Relaxed structures from a DFT study of an O vacancy near the interface of amorphous SiO2 on monolayer MoS2

They can include metastable forms and reference structures, such as a clean host or a free molecule. Learned potentials proposed many of the starting structures, and made any amorphous part.

A reaction's end (H11Mo16NO85S32Si41), relaxed in HSE06+D3(BJ):
186
Lattice="12.6898 0 0 0 10.9897 0 0 0 22.2049" pbc="T T T"
S 0.988 0.087 1.548
S 4.169 0.086 1.536
S 2.578 2.842 1.533
S 5.766 2.839 1.538
S 12.094 2.836 1.545
S 0.989 5.59 1.542
S 4.171 5.585 1.54
S 5.76 8.333 1.545
S 7.347 0.086 1.552
S 10.513 0.083 1.556
S 8.933 2.832 1.552
S 7.34 5.577 1.557
S 10.515 5.585 1.55
S 2.585 8.333 1.567
S 8.934 8.344 1.556
S 12.085 8.33 1.56
Mo 0.995 1.92 3.076
Mo 4.175 1.922 3.062
Mo 7.343 1.919 3.084
Mo 10.515 1.916 3.09
Mo 2.582 4.675 3.074
Mo 5.752 4.665 3.083
Mo 8.933 4.665 3.087
Mo 12.099 4.669 3.083
Mo 0.989 7.415 3.088
Mo 4.176 7.411 3.081
Mo 7.348 7.417 3.08
Mo 10.508 7.414 3.093
Mo 2.583 10.174 3.085
Mo 5.754 10.167 3.083
Mo 8.927 10.162 3.099
Mo 12.099 10.162 3.095
S 0.999 0.097 4.625
S 4.168 0.11 4.607
S 7.335 0.092 4.628
S 10.513 0.086 4.632
S 2.594 2.836 4.59
S 5.751 2.833 4.616
S 8.927 2.833 4.624
S 12.105 2.837 4.612
S 0.995 5.583 4.62
S 4.166 5.582 4.618
S 7.342 5.583 4.62
S 10.513 5.579 4.621
S 2.584 8.335 4.616
S 5.763 8.328 4.609
S 8.92 8.325 4.626
S 12.096 8.328 4.632
H 1.766 3.016 6.842
H 4.627 8.75 6.881
H 10.995 1.556 7.143
O 4.501 9.611 7.283
H 0.262 3.493 7.377
H 8.237 2.22 7.566
N 1.184 3.193 7.643
H 11.947 6.856 7.617
O 10.761 3.989 7.702
H 10.101 8.183 7.718
O 9.549 8.979 7.706
O 11.029 6.651 7.801
O 7.093 9.785 7.944
Si 10.401 2.453 8.142
O 8.815 2.204 8.328
Si 5.569 10.057 8.41
O 5.289 0.622 8.716
Si 10.749 5.293 8.667
Si 8.306 9.034 8.72
O 3.087 2.017 9.029
Si 1.531 2.414 9.091
O 7.851 7.564 9.214
O 9.268 5.392 9.281
O 0.685 1.031 9.392
O 5.482 3.079 9.496
O 6.556 5.363 9.541
Si 4.57 1.761 9.59
O 11.104 2.267 9.599
O 11.925 5.149 9.751
O 5.398 9.194 9.756
Si 7.943 6.114 9.869
O 8.637 9.844 10.071
Si 12.011 1.099 10.263
O 1.153 3.4 10.344
Si 5.485 4.453 10.33
O 3.997 5.062 10.29
O 11.092 10.753 10.304
O 1.596 5.993 10.437
Si 0.5 4.83 10.691
O 3.629 7.576 10.742
Si 4.481 8.884 11.024
Si 9.62 10.687 10.992
Si 3.072 6.121 11.064
O 9.022 1.2 11.152
O 4.493 1.441 11.172
O 3.433 10.082 11.281
O 8.038 6.026 11.483
O 12.441 1.406 11.8
O 5.801 4.318 11.917
O 10.49 5.951 12.019
Si 3.721 0.427 12.151
O 9.114 3.621 12.212
O 0.106 4.948 12.275
O 5.466 8.729 12.302
Si 8.569 2.107 12.404
Si 9.095 5.238 12.406
O 0.706 10.006 12.436
O 6.954 2.123 12.501
O 9.682 10.047 12.489
O 2.319 1.076 12.601
O 3.036 5.886 12.673
O 12.468 7.563 12.74
Si 0.777 0.61 12.753
Si 11.828 6.093 12.905
Si 6.02 3.277 13.121
Si 0.641 8.733 13.423
O 4.692 10.974 13.372
Si 5.765 9.765 13.515
O 7.269 10.315 13.491
O 9.064 1.278 13.726
O 2.145 8.164 13.685
Si 8.83 10.649 13.743
O 4.635 2.747 13.773
O 8.851 5.519 13.965
Si 2.712 6.687 14.038
O 0.324 0.852 14.28
O 6.819 3.926 14.381
O 11.383 5.946 14.459
O 0.002 9.276 14.821
O 1.554 5.969 14.935
O 4.088 6.784 14.897
O 5.563 8.99 14.903
Si 9.891 5.985 15.099
O 9.324 10.007 15.122
Si 4.049 2.843 15.281
O 2.785 3.809 15.275
Si 0.22 10.749 15.468
O 9.308 7.415 15.553
O 3.595 1.394 15.806
Si 4.795 7.909 15.809
Si 6.735 3.682 15.976
Si 1.76 4.788 16.024
Si 9.218 8.861 16.244
O 5.164 3.454 16.294
O 1.6 10.732 16.298
O 11.738 0.236 16.431
O 7.552 2.345 16.418
O 9.923 4.968 16.352
O 0.469 3.908 16.488
O 3.651 8.675 16.657
O 7.367 4.9 16.843
Si 2.623 0.801 16.944
O 5.885 7.345 16.884
O 7.827 9.091 17.069
O 10.498 8.911 17.212
O 2.383 5.412 17.389
O 9.566 1.075 17.538
Si 8.844 4.869 17.552
O 1.817 1.982 17.688
Si 11.126 0.809 17.8
Si 8.333 2.059 17.818
Si 0.563 3.001 17.853
Si 6.637 8.364 17.919
O 3.523 0 18.013
Si 3.813 9.402 18.093
O 11.912 2.175 18.181
O 8.937 3.472 18.354
O 9.154 6.082 18.544
O 5.407 9.29 18.493
O 12.632 8.48 18.73
Si 11.123 9.07 18.69
H 6.765 0.746 18.76
O 7.335 1.49 18.953
Si 2.043 5.206 18.975
O 11.242 10.672 18.969
O 0.934 4.01 19.063
O 2.704 8.745 19.062
O 7.377 7.776 19.228
H 3.936 4.142 19.5
O 1.434 6.539 19.618
Si 8.854 7.22 19.648
Si 1.283 8.144 19.59
O 10.063 8.309 19.664
O 3.386 4.863 19.806
O 8.807 6.632 21.143
O 0.989 8.755 21.051
H 8.05 6.116 21.425
H 1.689 8.695 21.708
